SnIrTeSe6 in P312 by r²SCAN+rVV10 => average volume per atom 24.8 Å^3/atom
Ba2LaRuNb4O15 in P4/mbm by r2SCAN meta-GGA => ρ 5.97 g/cm^3, energy above the convex hull of competing phases 38 meV/atom, atomization energy per atom 6.55 eV atom⁻¹, N(EF) 0.10 per eV per atom